First-principles data

According to rev-vdW-DF2, H2/RhSi(011) (MnP-type, b < a < c setting, Si-terminated) with 18.9 F/nm² preadsorbed (1.58 nm² of surface per periodic cell) (remark: the surface itself rearranges; the layer rearranges into a lower form than its reference; an adsorbed state may be short-lived; the layer has a lower arrangement that the search missed; may include a further rebuilding of the surface) has a d_H–H of the adsorbed species of 0.75 Å.
At the TASK level, H_i near the interfaces of ZrO2 with a SiO2 interlayer on Si(001) (d = 0.4 Å into a-ZrO2 from the first SiO2/ZrO2 interface (interface 2), 1×O in the +1 state, 2×Zr in the -1 state) (remark: one site in one model; includes a wider rearrangement of the stack; the H stays a proton, with its electrons on the stack's own atoms; its depth differs with its charge; the same calculation in HSE06 missed its lab check) shows an effective correlation energy U_eff at charge state 0 of -2.27 eV.
At the PBEsol ΔSCF on r2SCAN+rVV10 geometries level, a C atom (bonded to H, 2 C and O) of intact adsorbed iPrOH on bare Si0.5Ge0.5(100), with buckled dimers (p(2×2)) (coverage 0.82 per nm²) (remark: not checked against measurements; one random arrangement of the alloy; less sure, as electrons probably drifted into a level that the hole pulls down) shows a carbon 1s core-level binding-energy shift relative to carbon bonded to H, O and 2 carbon in gaseous 2-propanol of -0.29 eV.
At the all-electron r2SCAN ΔSCF on r2SCAN+rVV10 geometries level, an F atom (bonded to C; F-C 1.35 Å; one of 2 alike) of gaseous hexafluorobutadiene (C4F6) (isolated-molecule calculation) shows a ΔBE(F 1s) vs. F bonded to H in HF(g) of -0.61 eV.
At the HSE06 level, Ga_Hf near the a-HfO2/a-InGa3Zn2O8 interface (6-coordinated site (all O) in amorphous HfO2, 0.8 Å away from interface 2) (remark: one site in one model; a metastable level; involves a charge at which the stack's own anions bond to each other; this method missed its lab check; includes rebonding) shows a ΔQ = (Σ m_i ΔR_i²)^½ between charge states +1 and 0 of 9.3 amu^½ Å.
At the HSE06 level, a Tc-on-Si substitution (Tc_Si) in 4H-SiC (4H polytype, charge +1, spin 1, on the quasi-cubic site of Si, about C3v symmetry, nucleus: C with 4 Si at 1.87 to 1.89 Å, 4.38 Å from the atom with the most spin, mean of 6 alike) shows an A(¹³C) principal value (smallest in magnitude) of 0.61 MHz, a middle principal component of the carbon-13 HFC tensor (ordered by magnitude) of 0.68 MHz, a largest-magnitude principal value of the ¹³C hyperfine tensor of 1.73 MHz and a core contribution to A_iso(¹³C) of -0.16 MHz.
At the r2SCAN+rVV10 level, the reaction In-O + HBr → In-Br + H-O of one molecule with one In-O bond in amorphous InGaZnO4 (at one 2.07 Å bond picked for a low product, with the attacked In bonded to 6 O, and the leaving O to 1 Ga and 2 In at angles of 98° and 159° to the bond, in the product) (remark: a learned potential made the glass; other bonds change too; the molecule falls apart with no barrier) shows a distance between the attacked In and the leaving O of 3.31 Å, a distance between the attacked In and the Br of the molecule of 2.64 Å, a distance between the Br of the molecule and the transferred H of 2.98 Å and a distance between the leaving-group oxygen and the transferring hydrogen of 0.99 Å.
According to HSE06, a Si-on-Al substitution next to a Zr-on-Al substitution (Si_Al–Zr_Al) in α-Al2O3 (charge -1, spin 1/2, about C1 symmetry, nucleus: O with 4 Al at 1.88 to 1.97 Å, 3.42 Å from the atom with the most spin) (remark: this charge is never the stable one) has a ¹⁷O principal hyperfine coupling constant (smallest in magnitude) of -16.7 MHz, an intermediate-magnitude principal value of the ¹⁷O hyperfine tensor of -16.7 MHz, a ¹⁷O A-tensor eigenvalue of largest magnitude of -21.1 MHz and a core contribution to the ¹⁷O Fermi contact term of 0.63 MHz.